Computed values

Formula	Space group	Case	experiment	Method	Remark	Result
lanthanum cerium oxide La2CeO5	P2_1/m	-	-	DFT-r2SCAN	-	volume per atom 15.9 A^3/atom
SrPbBr4	P21	-	-	r2SCAN+rVV10	-	magnetization M 0.00 μ_B/atom
NaMgBi intermetallic	P4/nmm	-	-	r2SCAN+rVV10	-	volume per atom 28.3 A^3/atom
sodium gold arsenide Na2AuAs	Cmcm	-	-	r2SCAN+rVV10	-	bulk modulus B0 36 GPa
cesium lead oxide Cs2Pb4O7	P-3	-	-	DFT-r2SCAN	-	volume per atom 21.2 A^3/atom
K2MnSe2O6	R-3m	-	-	r2SCAN+U	-	calculated band gap Eg 3.77 eV
sodium strontium phosphide NaSrP	P-62m	-	-	DFT-PBE	-	E_form -0.82 eV/atom
potassium gold sulfide KAuS2	C2/m	-	-	DFT-r2SCAN	-	calculated band gap Eg 0.98 eV
marcasite-type OsP2	Pnnm	-	density = 9.531 g/cm³ (300 K)	DFT-r2SCAN	-	crystal density 9.44 g/cc; cohesive energy Ec 5.57 eV/atom
PtGaAl intermetallic	Cmm2	-	-	DFT-r2SCAN	-	crystal density 9.54 g/cc; energy above the convex hull of competing phases 44 meV per atom; cohesive energy Ec 4.80 eV/atom; density of states at the Fermi level 0.35 per eV per atom
potassium platinum phosphide K2PtP2	Cmcm	compare: mixture	-	RPBE against the same mixture	-	RPBE reaction energy for formation from the competing phases -6 meV per atom
PtLaBN	P4/nmm	-	-	DFT-r2SCAN	-	E_form -1.25 eV/atom
Mn2OF3	Imma	-	-	DFT (HSE06)	-	HSE06 starting-point band gap for G0W0 1.37 eV
cesium actinium fluoride Cs3AcF6	R3	-	-	DFT-HSE06	-	calculated band gap Eg 7.43 eV
CsH (cesium hydride)	Cmcm	-	CsH (Fm-3m): band gap = 4.4 eV (at zero pressure)	DFT-HSE06	-	calculated smallest valence-to-conduction band separation at the same k-point 3.55 eV
Tb2AgTl intermetallic	P4/mmm	-	-	DFT-r2SCAN	4f levels left out	calculated band gap Eg 0.00 eV